First-principles data

## L12 HfAl3 (space group Pm-3m)
r²SCAN results
absorption of a small sphere in water (400 to 700 nm): 16 μm²/μm³
absorption of a small sphere in water (700 to 1350 nm): 4.8 μm²/μm³

## Sc2Rh12Si7 (space group P-3)
r²SCAN results
absorption of a small sphere in water (400 to 700 nm): 17 μm²/μm³
absorption of a small sphere in water (700 to 1350 nm): 4.1 μm²/μm³

## HfPd₈ (space group I4/mmm)
r²SCAN results
absorption of a small sphere in water (400 to 700 nm): 15 μm²/μm³
absorption of a small sphere in water (700 to 1350 nm): 4.8 μm²/μm³

## Ba₂LaZn₆ (space group P6/mmm)
r²SCAN results
absorption of a small sphere in water (400 to 700 nm): 34 μm²/μm³
absorption of a small sphere in water (700 to 1350 nm): 4.8 μm²/μm³

## WRh5Zn4 (space group P4/mmm)
r²SCAN results
absorption of a small sphere in water (400 to 700 nm): 16 μm²/μm³
absorption of a small sphere in water (700 to 1350 nm): 5.5 μm²/μm³

## Sc₄RuCu₂ (space group R3̄m)
r²SCAN results
absorption of a small sphere in water (400 to 700 nm): 17 μm²/μm³
absorption of a small sphere in water (700 to 1350 nm): 7.8 μm²/μm³

## Nb₆CrGa₂ (space group P6̄2m)
r²SCAN results
absorption of a small sphere in water (400 to 700 nm): 11 μm²/μm³
absorption of a small sphere in water (700 to 1350 nm): 4.1 μm²/μm³

## Y₄MgAuZn₂ (space group R3̄m)
r²SCAN results
absorption of a small sphere in water (400 to 700 nm): 19 μm²/μm³
absorption of a small sphere in water (700 to 1350 nm): 7.4 μm²/μm³

## CaAg₆Al₄ (space group P6̄m2)
r²SCAN results
absorption of a small sphere in water (400 to 700 nm): 21 μm²/μm³
absorption of a small sphere in water (700 to 1350 nm): 2.7 μm²/μm³

## VAl₈ (space group I4/mmm)
r²SCAN results
absorption of a small sphere in water (400 to 700 nm): 6.8 μm²/μm³
absorption of a small sphere in water (700 to 1350 nm): 2.1 μm²/μm³

## ScAuAl (space group Pnma)
r²SCAN results
absorption of a small sphere in water (400 to 700 nm): 20 μm²/μm³
absorption of a small sphere in water (700 to 1350 nm): 6.5 μm²/μm³

## LaMgAu₄Sn₂ (space group R3̄m)
r²SCAN results
absorption of a small sphere in water (400 to 700 nm): 16 μm²/μm³
absorption of a small sphere in water (700 to 1350 nm): 3.8 μm²/μm³

## ThVB₄ (space group Cmmm)
r²SCAN results
absorption of a small sphere in water (400 to 700 nm): 11 μm²/μm³
absorption of a small sphere in water (700 to 1350 nm): 4.8 μm²/μm³

## Sr₂LaMg (space group P4mm)
r²SCAN results
absorption of a small sphere in water (400 to 700 nm): 38 μm²/μm³
absorption of a small sphere in water (700 to 1350 nm): 5.9 μm²/μm³

## Ba₂Pd₃GaSn₄ (space group P4̄m2)
r²SCAN results
absorption of a small sphere in water (400 to 700 nm): 27 μm²/μm³
absorption of a small sphere in water (700 to 1350 nm): 5.7 μm²/μm³

## Pt₂RhIn (space group I4/mmm)
r²SCAN results
absorption of a small sphere in water (400 to 700 nm): 13 μm²/μm³
absorption of a small sphere in water (700 to 1350 nm): 4.6 μm²/μm³